Computed values

Q: What does r²SCAN+rVV10 give for Co_5 cluster on monolayer MoTe2 (most stable structure located, not reacted with the substrate) (remark: this method missed its lab check; an atom lies within the surface; rests on an intact structure that is metastable against reacting with the surface; the reference is hcp Co, though this method puts fcc lower)?
A: The formation energy per atom relative to the bulk metal is 2.00 eV.

Task: estimate the r²SCAN+rVV10 result for the reaction In-O + HBr → In-Br + H-O of one molecule with one In-O bond in amorphous InGaZnO4 (at one 2.08 Å bond picked as typical, with the attacked In bonded to 6 O, and the leaving O to 2 Ga and 2 In at angles of 104°, 122° and 131° to the bond, before the molecule comes) (remark: a learned potential made the glass).
Answer: q_Bader(attacked In) 1.97 e and partial charge (Bader) on the leaving O -1.29 e

Q: What does r²SCAN give for interstitial Ir in amorphous SiOCN containing 11% H (total charge 0, sample mean over the set of cells) (remark: not checked against measurements; the glass is a bond-switching model; a lower path may be missing)?
A: The diffusion barrier for 10 Å of travel starting at the global-minimum site is 3.42 eV.

Task: estimate the HISS result for Sn on Ga's site near the interface of amorphous Al2O3 on amorphous InGa3Zn2O8 (1.1 Å into the amorphous InGa3Zn2O8 from interface 1, at a site bonded to 4 O) (remark: one site in one model; shallow levels aren't counted).
Answer: only stable charge state within the gap of amorphous InGa3Zn2O8 1 e

Task: estimate the r²SCAN-D4//ωB97X-D3(BJ) result for the reactant complex of the gas-phase protolysis Ta(CH3O)3(NH2)2 + NH3 → Ta(CH3O)2(NH2)3 + CH3OH (singlet) (remark: not checked against measurements).
Answer: enthalpy relative to the separated reactants at 298 K -38.2 kJ/mol

Q: What does HSE06//r²SCAN+rVV10 give for the reaction O(surface) + 2 HBr(g) → 2 Br(surface) + H2O(g) on initially clean (100) surface of MgO after 5.7 O per nm² have each been replaced by 2 Br (1.41 nm² supercell) (remark: not checked against measurements; a rebuilt layer, which a real surface needn't reach)?
A: The interval-averaged reaction energy (coverage from 2.8/nm² to the current coverage) is -0.62 eV.

Q: What does HSE give for Mn incorporated on the B sublattice (MnB) in cubic AsB (space group No. 216) (lowest-energy structure taken separately for each charge) (remark: not checked against measurements)?
A: The CTL (+1/0) referenced to the valence band edge, cell volume changed hydrostatically by -1.5% is 0.034 eV, the CTL (+1/0) referenced to the valence band edge, cell volume changed hydrostatically by +1.5% is 0.022 eV, the Ev-referenced +1/0 charge-state transition energy at -2% biaxial strain in the (001) plane, most favourable orientation is 0.041 eV and the CTL (+1/0) from the valence band edge at +1% strain, [110] uniaxial loading, most favourable orientation is 0.002 eV.

Task: estimate the ωB97M-V//ωB97X-D3(BJ) result for the gas-phase dissociation Co(OAc)3⁻ → Co(OAc)2 + OAc⁻ (remark: not checked against measurements).
Answer: E_diss at 0 K 2.19 eV

Task: estimate the HSE06 ΔSCF on r²SCAN+rVV10 geometries result for an F atom (bonded to Si of the surface; 1.4 Å below the adsorbate-free surface's top heavy atom) of reacted SF4 (split into F2S (with no bond to the surface) and 2 × F (on Si)) on chlorine-passivated Si(100)-2×1 surface with a single Cl on every dimer atom (surface coverage 0.85 nm⁻²) (remark: its lab check passed, but had no case like this; other products may be lower).
Answer: F 1s binding energy (referenced to the vacuum level of the adsorbate-free surface, calibrated to one measured line) 691.52 eV

Task: estimate the harmonic transition-state theory on RPBE//rev-vdW-DF2 result for the reaction CH4* → CH3* + H* on Si-terminated IrSi(011) (axes b < a < c) precovered with 8.9 CH3 per nm² (1.57 nm² cell) (remark: the layer has a lower arrangement that the search missed; counts from the reactant's rearranged layer; the top may be too high, as its layer is in a higher form than the reactant's).
Answer: lg(k_rev/s⁻¹) at 300 °C, site-normalised, unit coverages 2.0 and log10 of the probability of reaction per impinging gas molecule at 300 °C, provided the layer does not block it -26.9

Task: estimate the rev-vdW-DF2 result for the transition state for diffusion of F into the stepped Mo(321) surface (the most weakly bound atom of an adsorbed layer of 10.8 F atoms/nm² (6 per cell), with the others left on the surface, between its most stable site up to 2.15 Å deep and that 2.15 to 4.3 Å deep).
Answer: F local-mode frequency, lower of two normal to the migration path, host frozen 325 cm^-1 and higher of the two F vibrational frequencies perpendicular to the path (host atoms fixed) 675 cm^-1

Task: estimate the r²SCAN+rVV10 result for a gain peak (mostly the symmetric C-H stretch of CH2 bonded to C and Mo) in the infrared difference spectrum (after less before, reacting groups only, field normal to the surface, 20 cm-1 line width) of the step O-MoCl4* + AlEt3 → O-MoEtCl3* + AlEt2Cl (earlier: MoCl5 binds at O-H and loses Cl as HCl) on SiO2(101) (α-cristobalite, 4.9 single silanols/nm²) (1.6 nm² surface cell) (remark: such values missed their lab check in r2SCAN+rVV10; the product may have lower forms).
Answer: harmonic frequency ω 3052 cm^-1